First-principles data

A (100) surface slab of MoCo2Pt (about 7 Å thick, with iridium in place of the outermost cobalt) was studied in PBEsol, where its DOS within ~0.2 eV of EF equals 1.132 states/eV per atom, its DOS spin polarization near EF equals -16.81 % and its largest on-site spin moment equals 1.170 Bohr magnetons.
A sheet of Te2As2S (R-3m) (1 layer) was studied in HSE06+D3, where its theoretical direct band gap equals 1.466 eV and its orientationally averaged effective hole mass (harmonic average) equals 0.356 m_0.
Within rVV10, a 2D sheet of Sn3Ge2Se10 (C2/m) (layer count 1) is found to have a cleavage energy of 0.40 J/m².
A neutral N interstitial in SrMg11Ni (P-1) (26-atom cell) was studied in LDA, where its DOS within ~0.4 eV of EF equals 0.501 states/eV per atom.
Within r2SCAN+SOC, LaPd4In2 (I4/mmm) is found to have a mean atomic volume of 19.3 Å³ per atom.
Within HSE06, the neutral Br vacancy in MoOBr4 (I4) (30 atoms per supercell, pure elements as reference) (remark: doubtful: it includes the strain energy of another functional's geometry) is found to have a defect formation enthalpy ΔHf of 0.59 eV.
Within HSE06, a (110) slab of SrSbS2I (P2_1/m) (12.6 Å thick film) is found to have an E_vac − E_VBM of 6.46 eV.
Ra2CaSeO6 (Fm-3m) was studied in MS0, where its theoretical Eg equals 2.74 eV.
Neutral Al on the Ga site (4-fold site) in Ca2InGa3Al4 (P-4m2) (supercell of 40 atoms) was studied in HSEsol, where its DOS within ~0.4 eV of EF equals 0.234 states/eV per atom.
Within HSE06, a (010) slab of Ga2AlP2Sb (Cm) (6.0 Å thick film) is found to have a theoretical Eg of 0.89 eV.
Within PBEsol, SrCuNiP2 (I-4m2) (remark: without LO-TO splitting) is found to have a maximum zone-center phonon frequency (no LO-TO splitting) of 315 cm⁻¹.
Within PBEsol, Re on the Ge site in LiNbO3-type zinc metagermanate (R3c) (site fraction 1/8) (remark: doubtful: differences from other cells or methods may come from unequal k-meshes, smearings or other settings) is found to have a largest on-site spin moment of 1.523 Bohr magnetons.
Zn on the Mg site in Ca2MgS3 (P-3m1) (site fraction 1/4) was studied in PBEsol, where its substitution energy E_sub equals 2.11 eV.
Within PET-OMat-S (machine-learned potential), Ag on the Ge site in scheelite-type zirconium orthogermanate (site fraction 1/4) is found to have a substitution energy E_sub of 7.11 eV.
RbNa2As (Pmmn) was studied in HSE06, where its ΔHf equals -0.43 eV atom⁻¹.
Within r²SCAN, BeCd2Hg2S5 (P1) is found to have a me* of 0.15 m_0.
Within PBEsol, Y on the Th site (8-fold site) in Th5Pb3 (P6_3/mcm) (site fraction 1/20) is found to have a substitution energy E_sub of -0.35 eV.
Within r²SCAN, neutral Mn on the Cu site (site 1 of 2) in MnAuCu6 (P-6m2) (24 atoms per supercell, pure elements as reference) (remark: not the ground state) is found to have a defect formation enthalpy ΔHf of 0.06 eV.
Within r2SCAN+SOC, a (001) slab of NbCuTe2 (P2_1/m) (6.9 Å thick film) is found to have a theoretical Eg of 0.00 eV.
A (110) slab of NbWGe4 (C2/m) (12.4 Å thick film) was studied in optB86b-vdW, where its DOS within ~0.2 eV of EF equals 0.492 states/eV per atom.
Neutral Y on the Zr site in YZrMo4 (F-43m) (supercell of 24 atoms) was studied in PBEsol, where its DOS within ~0.4 eV of EF equals 0.920 states/eV per atom.
A (001) slab of Ca3Ga4Si2 (C2/m) (16.5 Å thick film) was studied in HSE06 (remark: doubtful: it includes the strain energy of another functional's geometry), where its surface energy σ equals 0.74 J/m².
Sn substituting for Ga (14-fold site) in YRh4CuGa2 (P4/mmm) (1 in 8) was studied in r²SCAN, where its substitution energy E_sub equals -0.12 eV.
Within r²SCAN, Rh on the Ir site in CuNiIrS4 (Imma) (site fraction 1/4) is found to have an a of 6.816 Å, a lattice parameter b of 6.932 Å, a lattice parameter c of 9.656 Å, an average of the 6 shortest interatomic distances from the doping site of 2.353 Å and a change in cell volume per atom of -0.186 %.